We ran GGA-PBEsol on Sc6Ru5Sn(001) surface [Immm] (13.5 Å thin film) and found that its DOS within ~0.2 eV of E_F is 0.734 states/eV per atom.
We ran r²SCAN+SOC on TaH2(111) surface [Fm-3m] (10.4 Å thin film) and found that its DOS within ~0.2 eV of E_F is 0.440 states/eV per atom.
We ran GGA-PBEsol on ZrNbNiP(010) surface [P2_1/m] (7.1 Å thin film) and found that its DOS within ~0.2 eV of E_F is 0.997 states/eV per atom.
When Hf2FeCu [Fm-3m] is calculated with HSE, the DOS within ~0.2 eV of E_F is 0.555 states/eV per atom, the spin polarisation of the electronic states near the Fermi level is -14.75 % and the maximum spin magnetic moment on a single atom is 2.023 μ_B.
We ran r²SCAN+SOC on the (110) surface of LaYPdCu [F-43m] (10.0 Å film) (remark: doubtful) and found that its DOS within ~0.2 eV of E_F is 0.702 states/eV per atom.
When Ta3W2C5(010) surface [Immm] (4.4 Å thin film) is calculated with r²SCAN, the DOS within ~0.2 eV of E_F is 0.454 states/eV per atom.
When the (11-20) surface of Ta2W3 [R-3m] (9.0 Å film) is calculated with r²SCAN, the DOS within ~0.2 eV of E_F is 0.655 states/eV per atom.
When CaPdIn2(001) surface [Cmcm] (3.9 Å thin film) is calculated with r²SCAN, the DOS within ~0.2 eV of E_F is 1.065 states/eV per atom.
We ran HSE on Ni3Ge4(001) surface [C2/m] (14.0 Å thin film) and found that its DOS within ~0.2 eV of E_F is 0.387 states/eV per atom.
We ran GGA-PBEsol on Y2ZnIn [P4/mmm] and found that its DOS within ~0.2 eV of E_F is 0.735 states/eV per atom, its avg. Fermi velocity v_F is 3.158 10⁵ m/s, its Voigt–Reuss–Hill shear modulus is 36.34 GPa, its Young's modulus E in the Hill approximation is 92.29 GPa, its elastic modulus C11 is 93.73 GPa and its elastic modulus C12 is 50.50 GPa.
When a (001) thin film of LaZn2In (~8 Å thick, indexed on the ordered crystal's axes, outermost In replaced by Sn) is calculated with HSE, the DOS within ~0.2 eV of E_F is 0.211 states/eV per atom.
We ran HSE on NbW2Mo8(110) surface [C2/m] (8.3 Å thin film) and found that its DOS within ~0.2 eV of E_F is 0.646 states/eV per atom.
We ran vdW-DF-cx on ScNiSn [F-43m] and found that its DOS within ~0.2 eV of E_F is 1.070 states/eV per atom and its avg. Fermi velocity v_F is 2.831 10⁵ m/s.
We ran HSE on CsMoTeO6(11-20) surface [P312] (8.0 Å thin film) and found that its DOS within ~0.2 eV of E_F is 0.209 states/eV per atom.
We ran r²SCAN on Ti6CoSe2(10-10) surface [P-62m] (17.8 Å thin film) and found that its DOS within ~0.2 eV of E_F is 0.702 states/eV per atom, its spin polarisation of the electronic states near the Fermi level is 10.63 % and its maximum spin magnetic moment on a single atom is 1.016 μ_B.
When the (110) surface of La5RuSe4 [I4/m] (13.4 Å film) is calculated with vdW-DF-cx, the DOS within ~0.2 eV of E_F is 0.642 states/eV per atom.
We ran HSE12s+SOC on a (100) thin film of ZrMo4 (roughly 7 Å in thickness, a {210} face of the cubic parent, outermost molybdenum substituted with niobium) (remark: doubtful) and found that its DOS within ~0.2 eV of E_F is 0.781 states/eV per atom.
When a (100) thin film of ScZrIn (thickness t ≈ 8 Å) is calculated with TASK, the DOS within ~0.2 eV of E_F is 0.833 states/eV per atom.
We ran GGA-PBEsol on the (11-20) surface of ZrNbW2N4 [P-6m2] (7.3 Å film) and found that its DOS within ~0.2 eV of E_F is 0.533 states/eV per atom.
When Rh5Zn4Si [P4/mmm] is calculated with optB86b-vdW, the DOS within ~0.2 eV of E_F is 0.420 states/eV per atom.
When SrAg2Zn(11-20) surface [R-3m] (4.5 Å thin film) is calculated with r²SCAN+SOC, the DOS within ~0.2 eV of E_F is 0.278 states/eV per atom.
We ran DFT-LDA on a sheet of Ni3GeTe2 [P63/mmc] (2 layers) and found that its DOS within ~0.2 eV of E_F is 0.585 states/eV per atom.
When Ti3C2N(010) surface [Immm] (10.6 Å thin film) is calculated with r²SCAN, the DOS within ~0.2 eV of E_F is 0.196 states/eV per atom.
We ran DFT-LDA on Pd2Si(111) surface [Fm-3m] (13.1 Å thin film) and found that its DOS within ~0.2 eV of E_F is 0.433 states/eV per atom.
When Sr2Pt2Pd2P3 [I-4m2] is calculated with r²SCAN+D3(BJ)-ATM, the DOS within ~0.2 eV of E_F is 0.353 states/eV per atom.
When HfNi8 [I4/mmm] is calculated with rev-vdW-DF2, the DOS within ~0.2 eV of E_F is 1.340 states/eV per atom, the spin polarisation of the electronic states near the Fermi level is -40.16 % and the maximum spin magnetic moment on a single atom is 0.259 μ_B.
When Ca2Pd3(100) surface [P4/mbm] (14.0 Å thin film) is calculated with r²SCAN+rVV10+SOC, the DOS within ~0.2 eV of E_F is 0.312 states/eV per atom.
We ran sX-LDA on Sc2SbTe(110) surface [P4/mmm] (14.5 Å thin film) and found that its DOS within ~0.2 eV of E_F is 0.421 states/eV per atom.
We ran HSEsol on the (111) surface of Cs2BiF6 [Fm-3m] (16.1 Å film) (remark: doubtful: the average over energy may be far from the value at the Fermi level itself, and can even change the other way) and found that its DOS within ~0.2 eV of E_F is 0.521 states/eV per atom.
We ran HISS on TiNb2Ru3(10-10) surface [P-3m1] (15.2 Å thin film) (remark: doubtful: the cells may differ in a second way, such as a distortion that only some of them made, so their differences needn't come from the stated change) and found that its DOS within ~0.2 eV of E_F is 0.528 states/eV per atom.
When In3Se4 [C2/m] is calculated with r²SCAN, the DOS within ~0.2 eV of E_F is 0.175 states/eV per atom.
We ran r²SCAN+rVV10 on MgZrCo2(110) surface [Fm-3m] (6.5 Å thin film) and found that its DOS within ~0.2 eV of E_F is 0.875 states/eV per atom.